Calculated properties

Calculations on holes in In6Se7 (P21/m) with HSE06 with spin–orbit coupling yield a Seebeck coefficient S at T = 600 K and doping concentration 1e+18 cm⁻³ of 144 μV K⁻¹, a Seebeck coefficient S at T = 600 K and doping concentration 1e+19 cm⁻³ of 265 μV K⁻¹, a Seebeck coefficient S at T = 600 K and doping concentration 1e+20 cm⁻³ of 114 μV K⁻¹ and a Seebeck coefficient S at T = 600 K and doping concentration 1e+21 cm⁻³ of 38 μV K⁻¹.
Calculations on electron carriers in ordered Ga0.5Al0.5O (R-3m) with HSE06 with spin–orbit coupling yield a Seebeck coefficient S at T = 600 K and doping concentration 1e+18 cm⁻³ of 94 μV K⁻¹, a Seebeck coefficient S at T = 600 K and doping concentration 1e+19 cm⁻³ of 49 μV K⁻¹, a Seebeck coefficient S at T = 600 K and doping concentration 1e+20 cm⁻³ of -188 μV K⁻¹ and a Seebeck coefficient S at T = 600 K and doping concentration 1e+21 cm⁻³ of -76 μV K⁻¹.
Calculations on holes in CdZnSeS (P3m1) with HSE06 with spin–orbit coupling yield a Seebeck coefficient S at T = 600 K and doping concentration 1e+18 cm⁻³ of 561 μV K⁻¹, a Seebeck coefficient S at T = 600 K and doping concentration 1e+19 cm⁻³ of 365 μV K⁻¹, a Seebeck coefficient S at T = 600 K and doping concentration 1e+20 cm⁻³ of 190 μV K⁻¹ and a Seebeck coefficient S at T = 600 K and doping concentration 1e+21 cm⁻³ of 84 μV K⁻¹.
Calculations on valence-band holes in Ga2TeSe2 (Cc) with HSE06 with spin–orbit coupling yield a Seebeck coefficient S at T = 600 K and doping concentration 1e+18 cm⁻³ of 565 μV K⁻¹, a Seebeck coefficient S at T = 600 K and doping concentration 1e+19 cm⁻³ of 369 μV K⁻¹, a Seebeck coefficient S at T = 600 K and doping concentration 1e+20 cm⁻³ of 191 μV K⁻¹ and a Seebeck coefficient S at T = 600 K and doping concentration 1e+21 cm⁻³ of 78 μV K⁻¹.
Calculations on valence-band holes in AlNa3As2 (Ibam) with HSE06 with spin–orbit coupling yield a Seebeck coefficient S at T = 600 K and doping concentration 1e+18 cm⁻³ of 730 μV K⁻¹, a Seebeck coefficient S at T = 600 K and doping concentration 1e+19 cm⁻³ of 531 μV K⁻¹, a Seebeck coefficient S at T = 600 K and doping concentration 1e+20 cm⁻³ of 334 μV K⁻¹ and a Seebeck coefficient S at T = 600 K and doping concentration 1e+21 cm⁻³ of 145 μV K⁻¹.
With HSE06 with spin–orbit coupling, we obtain for electron carriers in MgCa2O3 (Immm) a Seebeck coefficient S at T = 600 K and doping concentration 1e+18 cm⁻³ of -584 μV K⁻¹, a Seebeck coefficient S at T = 600 K and doping concentration 1e+19 cm⁻³ of -389 μV K⁻¹, a Seebeck coefficient S at T = 600 K and doping concentration 1e+20 cm⁻³ of -211 μV K⁻¹ and a Seebeck coefficient S at T = 600 K and doping concentration 1e+21 cm⁻³ of -85 μV K⁻¹.
With r²SCAN with spin–orbit coupling, we obtain for electron carriers in Nb6Mg3O11 (P-3m1) (remark: The undoped crystal's own electrons and holes change the coefficient by 10 μV/K or more up to 10¹⁹ per cm³ at 600 K and up to 10²⁰ at 900 K, and the second set's often at heavier doping and lower temperature too. Those values hang on the gap, and on giving electrons and holes the same relaxation time. r2SCAN usually makes a gap too narrow. HSE06 gives these bands a gap of 1.20 eV) a Seebeck coefficient S at T = 600 K and doping concentration 1e+18 cm⁻³ of -163 μV K⁻¹, a Seebeck coefficient S at T = 600 K and doping concentration 1e+19 cm⁻³ of -415 μV K⁻¹, a Seebeck coefficient S at T = 600 K and doping concentration 1e+20 cm⁻³ of -308 μV K⁻¹ and a Seebeck coefficient S at T = 600 K and doping concentration 1e+21 cm⁻³ of -121 μV K⁻¹.
With HSE06 with spin–orbit coupling, we obtain for valence-band holes in Al2Ru3Si3 (P-1) a Seebeck coefficient S at T = 600 K and doping concentration 1e+18 cm⁻³ of 490 μV K⁻¹, a Seebeck coefficient S at T = 600 K and doping concentration 1e+19 cm⁻³ of 313 μV K⁻¹, a Seebeck coefficient S at T = 600 K and doping concentration 1e+20 cm⁻³ of 159 μV K⁻¹ and a Seebeck coefficient S at T = 600 K and doping concentration 1e+21 cm⁻³ of 53 μV K⁻¹.
With r²SCAN with spin–orbit coupling, we obtain for valence-band holes in ZnB4O7 (Cmcm) a Seebeck coefficient S at T = 600 K and doping concentration 1e+18 cm⁻³ of 696 μV K⁻¹, a Seebeck coefficient S at T = 600 K and doping concentration 1e+19 cm⁻³ of 498 μV K⁻¹, a Seebeck coefficient S at T = 600 K and doping concentration 1e+20 cm⁻³ of 302 μV K⁻¹ and a Seebeck coefficient S at T = 600 K and doping concentration 1e+21 cm⁻³ of 126 μV K⁻¹.
With HSE06 with spin–orbit coupling, we obtain for electron carriers in NbLa3O7 (Cmcm) a Seebeck coefficient S at T = 600 K and doping concentration 1e+18 cm⁻³ of -731 μV K⁻¹, a Seebeck coefficient S at T = 600 K and doping concentration 1e+19 cm⁻³ of -532 μV K⁻¹, a Seebeck coefficient S at T = 600 K and doping concentration 1e+20 cm⁻³ of -334 μV K⁻¹ and a Seebeck coefficient S at T = 600 K and doping concentration 1e+21 cm⁻³ of -134 μV K⁻¹.
With HSE06 with spin–orbit coupling, we obtain for holes in hexagonal La2O3 (P-3m1) a Seebeck coefficient S at T = 600 K and doping concentration 1e+18 cm⁻³ of 840 μV K⁻¹, a Seebeck coefficient S at T = 600 K and doping concentration 1e+19 cm⁻³ of 642 μV K⁻¹, a Seebeck coefficient S at T = 600 K and doping concentration 1e+20 cm⁻³ of 443 μV K⁻¹ and a Seebeck coefficient S at T = 600 K and doping concentration 1e+21 cm⁻³ of 247 μV K⁻¹.
Calculations on valence-band holes in cubic double perovskite MgSr2TeO6 (Fm-3m) with r²SCAN with spin–orbit coupling yield a Seebeck coefficient S at T = 600 K and doping concentration 1e+18 cm⁻³ of 802 μV K⁻¹, a Seebeck coefficient S at T = 600 K and doping concentration 1e+19 cm⁻³ of 604 μV K⁻¹, a Seebeck coefficient S at T = 600 K and doping concentration 1e+20 cm⁻³ of 406 μV K⁻¹ and a Seebeck coefficient S at T = 600 K and doping concentration 1e+21 cm⁻³ of 212 μV K⁻¹.
Calculations on valence-band holes in InAsF6 (R-3) with r²SCAN with spin–orbit coupling (remark: The holes are so heavy that they may hop rather than move in bands, which the calculation assumes) yield a Seebeck coefficient S at T = 600 K and doping concentration 1e+18 cm⁻³ of 841 μV K⁻¹, a Seebeck coefficient S at T = 600 K and doping concentration 1e+19 cm⁻³ of 643 μV K⁻¹, a Seebeck coefficient S at T = 600 K and doping concentration 1e+20 cm⁻³ of 444 μV K⁻¹ and a Seebeck coefficient S at T = 600 K and doping concentration 1e+21 cm⁻³ of 245 μV K⁻¹.
Calculations on holes in Bi4V2O11 (Cm) with r²SCAN with spin–orbit coupling yield a Seebeck coefficient S at T = 600 K and doping concentration 1e+18 cm⁻³ of 748 μV K⁻¹, a Seebeck coefficient S at T = 600 K and doping concentration 1e+19 cm⁻³ of 550 μV K⁻¹, a Seebeck coefficient S at T = 600 K and doping concentration 1e+20 cm⁻³ of 352 μV K⁻¹ and a Seebeck coefficient S at T = 600 K and doping concentration 1e+21 cm⁻³ of 162 μV K⁻¹.
With r²SCAN with spin–orbit coupling, we obtain for electron carriers in Ba2Ge5N8 (Pmn21) a Seebeck coefficient S at T = 600 K and doping concentration 1e+18 cm⁻³ of -426 μV K⁻¹, a Seebeck coefficient S at T = 600 K and doping concentration 1e+19 cm⁻³ of -234 μV K⁻¹ and a Seebeck coefficient S at T = 600 K and doping concentration 1e+20 cm⁻³ of -83 μV K⁻¹.
With r²SCAN with spin–orbit coupling, we obtain for electron carriers in LiKTe (P4/nmm) a Seebeck coefficient S at T = 600 K and doping concentration 1e+18 cm⁻³ of -418 μV K⁻¹, a Seebeck coefficient S at T = 600 K and doping concentration 1e+19 cm⁻³ of -227 μV K⁻¹ and a Seebeck coefficient S at T = 600 K and doping concentration 1e+20 cm⁻³ of -84 μV K⁻¹.
With HSE06 with spin–orbit coupling, we obtain for holes in HfTiS6 (Pm) a Seebeck coefficient S at T = 600 K and doping concentration 1e+18 cm⁻³ of 644 μV K⁻¹, a Seebeck coefficient S at T = 600 K and doping concentration 1e+19 cm⁻³ of 447 μV K⁻¹, a Seebeck coefficient S at T = 600 K and doping concentration 1e+20 cm⁻³ of 256 μV K⁻¹ and a Seebeck coefficient S at T = 600 K and doping concentration 1e+21 cm⁻³ of 108 μV K⁻¹.
Calculations on electrons in CuGa5S8 (P-42m) with r²SCAN with spin–orbit coupling yield a Seebeck coefficient S at T = 600 K and doping concentration 1e+18 cm⁻³ of -422 μV K⁻¹, a Seebeck coefficient S at T = 600 K and doping concentration 1e+19 cm⁻³ of -236 μV K⁻¹ and a Seebeck coefficient S at T = 600 K and doping concentration 1e+20 cm⁻³ of -122 μV K⁻¹.
Calculations on electron carriers in ZrPbO4 (I41md) with r²SCAN with spin–orbit coupling yield a Seebeck coefficient S at T = 600 K and doping concentration 1e+18 cm⁻³ of -431 μV K⁻¹, a Seebeck coefficient S at T = 600 K and doping concentration 1e+19 cm⁻³ of -239 μV K⁻¹ and a Seebeck coefficient S at T = 600 K and doping concentration 1e+20 cm⁻³ of -86 μV K⁻¹.
Calculations on electron carriers in CuBaSeF (P4/nmm) with HSE06 with spin–orbit coupling yield a Seebeck coefficient S at T = 600 K and doping concentration 1e+18 cm⁻³ of -500 μV K⁻¹, a Seebeck coefficient S at T = 600 K and doping concentration 1e+19 cm⁻³ of -304 μV K⁻¹ and a Seebeck coefficient S at T = 600 K and doping concentration 1e+20 cm⁻³ of -134 μV K⁻¹.
With HSE06 with spin–orbit coupling, we obtain for valence-band holes in ZnCdMg6O8 (P4/mmm) a Seebeck coefficient S at T = 600 K and doping concentration 1e+18 cm⁻³ of 571 μV K⁻¹, a Seebeck coefficient S at T = 600 K and doping concentration 1e+19 cm⁻³ of 372 μV K⁻¹, a Seebeck coefficient S at T = 600 K and doping concentration 1e+20 cm⁻³ of 175 μV K⁻¹ and a Seebeck coefficient S at T = 600 K and doping concentration 1e+21 cm⁻³ of 41 μV K⁻¹.
With HSE06 with spin–orbit coupling, we obtain for holes in Ca4V2O9 (P-3c1) (remark: The holes are so heavy that they may hop rather than move in bands, which the calculation assumes) a Seebeck coefficient S at T = 600 K and doping concentration 1e+18 cm⁻³ of 868 μV K⁻¹, a Seebeck coefficient S at T = 600 K and doping concentration 1e+19 cm⁻³ of 670 μV K⁻¹, a Seebeck coefficient S at T = 600 K and doping concentration 1e+20 cm⁻³ of 471 μV K⁻¹ and a Seebeck coefficient S at T = 600 K and doping concentration 1e+21 cm⁻³ of 271 μV K⁻¹.
Calculations on holes in TbSb (Fm-3m) with HSE06 yield a Seebeck coefficient S at T = 600 K and doping concentration 1e+18 cm⁻³ of -8 μV K⁻¹, a Seebeck coefficient S at T = 600 K and doping concentration 1e+19 cm⁻³ of -8 μV K⁻¹, a Seebeck coefficient S at T = 600 K and doping concentration 1e+20 cm⁻³ of -7 μV K⁻¹ and a Seebeck coefficient S at T = 600 K and doping concentration 1e+21 cm⁻³ of 8 μV K⁻¹.
With r²SCAN with spin–orbit coupling, we obtain for valence-band holes in ZnAg2O4 (I41/a) (remark: The undoped crystal's own electrons and holes change the coefficient by 10 μV/K or more up to 10¹⁹ per cm³ at 900 K, and the second set's often at heavier doping and lower temperature too. Those values, of which some even have their sign reversed, hang on the gap, and on giving electrons and holes the same relaxation time. r2SCAN usually makes a gap too narrow. HSE06 gives these bands a gap of 2.18 eV) a Seebeck coefficient S at T = 600 K and doping concentration 1e+18 cm⁻³ of 787 μV K⁻¹, a Seebeck coefficient S at T = 600 K and doping concentration 1e+19 cm⁻³ of 598 μV K⁻¹, a Seebeck coefficient S at T = 600 K and doping concentration 1e+20 cm⁻³ of 399 μV K⁻¹ and a Seebeck coefficient S at T = 600 K and doping concentration 1e+21 cm⁻³ of 201 μV K⁻¹.
Calculations on holes in TlHPO3 (P21/c) with r²SCAN with spin–orbit coupling yield a Seebeck coefficient S at T = 600 K and doping concentration 1e+18 cm⁻³ of 701 μV K⁻¹, a Seebeck coefficient S at T = 600 K and doping concentration 1e+19 cm⁻³ of 502 μV K⁻¹, a Seebeck coefficient S at T = 600 K and doping concentration 1e+20 cm⁻³ of 305 μV K⁻¹ and a Seebeck coefficient S at T = 600 K and doping concentration 1e+21 cm⁻³ of 119 μV K⁻¹.
With HSE06 with spin–orbit coupling, we obtain for electron carriers in ScAgBaF6 (P-31c) a Seebeck coefficient S at T = 600 K and doping concentration 1e+18 cm⁻³ of -524 μV K⁻¹, a Seebeck coefficient S at T = 600 K and doping concentration 1e+19 cm⁻³ of -328 μV K⁻¹ and a Seebeck coefficient S at T = 600 K and doping concentration 1e+20 cm⁻³ of -147 μV K⁻¹.
Calculations on electron carriers in GaCdNd (P-62m) with HSE06 yield a Seebeck coefficient S at T = 600 K and doping concentration 1e+18 cm⁻³ of -23 μV K⁻¹, a Seebeck coefficient S at T = 600 K and doping concentration 1e+19 cm⁻³ of -23 μV K⁻¹, a Seebeck coefficient S at T = 600 K and doping concentration 1e+20 cm⁻³ of -24 μV K⁻¹ and a Seebeck coefficient S at T = 600 K and doping concentration 1e+21 cm⁻³ of -29 μV K⁻¹.
With HSE06 with spin–orbit coupling, we obtain for electron carriers in Li3VO4·8H2O (P1) (remark: The electrons are so heavy that they may hop rather than move in bands, which the calculation assumes) a Seebeck coefficient S at T = 600 K and doping concentration 1e+18 cm⁻³ of -824 μV K⁻¹, a Seebeck coefficient S at T = 600 K and doping concentration 1e+19 cm⁻³ of -626 μV K⁻¹, a Seebeck coefficient S at T = 600 K and doping concentration 1e+20 cm⁻³ of -427 μV K⁻¹ and a Seebeck coefficient S at T = 600 K and doping concentration 1e+21 cm⁻³ of -224 μV K⁻¹.
Calculations on valence-band holes in BiSr4AsO (I4mm) with HSE06 with spin–orbit coupling yield a Seebeck coefficient S at T = 600 K and doping concentration 1e+18 cm⁻³ of 510 μV K⁻¹, a Seebeck coefficient S at T = 600 K and doping concentration 1e+19 cm⁻³ of 313 μV K⁻¹, a Seebeck coefficient S at T = 600 K and doping concentration 1e+20 cm⁻³ of 128 μV K⁻¹ and a Seebeck coefficient S at T = 600 K and doping concentration 1e+21 cm⁻³ of 48 μV K⁻¹.
Calculations on electrons in ThCl4 (I41/a) with r²SCAN with spin–orbit coupling (remark: The electrons are so heavy that they may hop rather than move in bands, which the calculation assumes) yield a Seebeck coefficient S at T = 600 K and doping concentration 1e+18 cm⁻³ of -888 μV K⁻¹, a Seebeck coefficient S at T = 600 K and doping concentration 1e+19 cm⁻³ of -690 μV K⁻¹, a Seebeck coefficient S at T = 600 K and doping concentration 1e+20 cm⁻³ of -491 μV K⁻¹ and a Seebeck coefficient S at T = 600 K and doping concentration 1e+21 cm⁻³ of -293 μV K⁻¹.
Calculations on electron carriers in β-tridymite SiO2 with r²SCAN with spin–orbit coupling yield a Seebeck coefficient S at T = 600 K and doping concentration 1e+18 cm⁻³ of -522 μV K⁻¹, a Seebeck coefficient S at T = 600 K and doping concentration 1e+19 cm⁻³ of -325 μV K⁻¹ and a Seebeck coefficient S at T = 600 K and doping concentration 1e+20 cm⁻³ of -143 μV K⁻¹.
With r²SCAN with spin–orbit coupling, we obtain for valence-band holes in GaCuTe2 (R3m) (remark: The undoped crystal's own electrons and holes change the coefficient by 10 μV/K or more up to 10²⁰ per cm³ at 300 K, up to 10²¹ at 600 K and up to 10²¹ at 900 K, and the second set's often at heavier doping and lower temperature too. Those values, of which some even have their sign reversed, hang on the overlap, and on giving electrons and holes the same relaxation time. r2SCAN can close a real gap. HSE06 gives these bands no gap) a Seebeck coefficient S at T = 600 K and doping concentration 1e+18 cm⁻³ of -38 μV K⁻¹, a Seebeck coefficient S at T = 600 K and doping concentration 1e+19 cm⁻³ of -37 μV K⁻¹, a Seebeck coefficient S at T = 600 K and doping concentration 1e+20 cm⁻³ of -30 μV K⁻¹ and a Seebeck coefficient S at T = 600 K and doping concentration 1e+21 cm⁻³ of 39 μV K⁻¹.